Crystal	System	Method	Remark	Result
amorphous SiOCN with 11% H (modelled as Si40O40N18C10H14)	reaction Si-N + HCl → Si-Cl + H-N of one molecule with one Si-N bond, at one 1.81 Å bond picked as typical, with the attacked Si bonded to 2 O and 2 N, and the leaving N to 3 Si at angles of 106° and 127° to the bond, with the molecule beside it, before it reacts	r²SCAN+rVV10	the glass is a bond-switching model	distance between the attacked Si and the leaving N 1.80 Å; d(Si–Cl) between the attacked atom and the Cl from the molecule 4.69 Å; separation between the incoming molecule's Cl and the transferred H 1.30 Å; N(leaving)–H(transferred) distance 3.73 Å
hydrogenated amorphous silicon carbonitride (SiCN:H) with 21% H (modelled as Si46N32C26H28)	reaction Si-N + HF → Si-F + H-N of one molecule with one Si-N bond, at one 1.79 Å bond picked as typical, with the attacked Si bonded to 3 N and 1 C, and the leaving N to 3 Si at angles of 116° and 120° to the bond, with the molecule beside it, before it reacts	r²SCAN+rVV10	the glass is a bond-switching model	distance between the attacked Si and the leaving N 1.79 Å; d(Si–F) between the attacked atom and the F from the molecule 3.74 Å; separation between the incoming molecule's F and the transferred H 1.01 Å; N(leaving)–H(transferred) distance 4.25 Å